r²SCAN+rVV10 gives amorphous (SiO₂)₀.₅₆₅(MgO)₀.₃₀₅(Y₂O₃)₀.₁₃ (remark: a learned potential made the glass; this method failed its lab check; its conductivities tend to be low) a thermal conductivity (Allen-Feldman, 300 K) of 0.872 W m⁻¹ K⁻¹ and an α(300 K) of 0.395 mm²/s. r²SCAN+rVV10 gives amorphous Sb28Se52Te20 (remark: a learned potential made the glass; this method failed its lab check; its conductivities tend to be low) a thermal conductivity (Allen-Feldman, 300 K) of 0.168 W m⁻¹ K⁻¹ and an α(300 K) of 0.131 mm²/s. r²SCAN+rVV10 predicts that amorphous (HfO₂)₀.₆₇₉(Al₂O₃)₀.₂₁₂(SiO₂)₀.₁₀₉ (remark: a learned potential made the glass; this method failed its lab check; its conductivities tend to be low) has a thermal conductivity (Allen-Feldman, 300 K) of 0.802 W m⁻¹ K⁻¹ and an α(300 K) of 0.327 mm²/s. r²SCAN+rVV10 gives amorphous La₀.₅₂Al₀.₄₈O₀.₉₃N₀.₃₈ (remark: a learned potential made the glass; this method failed its lab check; its conductivities tend to be low) a thermal conductivity (Allen-Feldman, 300 K) of 0.751 W m⁻¹ K⁻¹ and an α(300 K) of 0.357 mm²/s. r²SCAN+rVV10 gives amorphous ZrO₂–Al₂O₃ (87 mol% ZrO₂, 13 mol% Al₂O₃) (remark: a learned potential made the glass; this method failed its lab check; its conductivities tend to be low) a thermal conductivity (Allen-Feldman, 300 K) of 1.06 W m⁻¹ K⁻¹ and an α(300 K) of 0.422 mm²/s. r²SCAN+rVV10 predicts that amorphous Hf82Zr10La8 oxynitride with 42% N (remark: a learned potential made the glass; this method failed its lab check; its conductivities tend to be low) has a thermal conductivity (Allen-Feldman, 300 K) of 0.790 W m⁻¹ K⁻¹ and an α(300 K) of 0.328 mm²/s. r²SCAN+rVV10 gives amorphous Ge₅Te₈₁Se₁₄ (at.%) (remark: a learned potential made the glass; this method failed its lab check; its conductivities tend to be low) a thermal conductivity (Allen-Feldman, 300 K) of 0.139 W m⁻¹ K⁻¹ and an α(300 K) of 0.122 mm²/s. r²SCAN+rVV10 predicts that amorphous Sb₅₀S₅₀ (remark: a learned potential made the glass; this method failed its lab check; its conductivities tend to be low) has a thermal conductivity (Allen-Feldman, 300 K) of 0.185 W m⁻¹ K⁻¹ and an α(300 K) of 0.136 mm²/s. r²SCAN+rVV10 gives amorphous Ge₃₁Sb₁₆Se₅₃ (at.%) (remark: a learned potential made the glass; this method failed its lab check; its conductivities tend to be low) a thermal conductivity (Allen-Feldman, 300 K) of 0.182 W m⁻¹ K⁻¹ and an α(300 K) of 0.130 mm²/s. r²SCAN+rVV10 gives amorphous Ge₂₂Sb₄₂Se₃₆ (at.%) (remark: a learned potential made the glass; this method failed its lab check; its conductivities tend to be low) a thermal conductivity (Allen-Feldman, 300 K) of 0.163 W m⁻¹ K⁻¹ and an α(300 K) of 0.120 mm²/s. r²SCAN+rVV10 predicts that amorphous B₇₅H₂₅ (ρ = 1.286 g/cm³) (remark: a learned potential made the glass; this method failed its lab check; its conductivities tend to be low) has a thermal conductivity (Allen-Feldman, 300 K) of 0.488 W m⁻¹ K⁻¹ and an α(300 K) of 0.290 mm²/s. r²SCAN+rVV10 gives amorphous Ge28Si23Se49 (remark: a learned potential made the glass; this method failed its lab check; its conductivities tend to be low) a thermal conductivity (Allen-Feldman, 300 K) of 0.180 W m⁻¹ K⁻¹ and an α(300 K) of 0.131 mm²/s.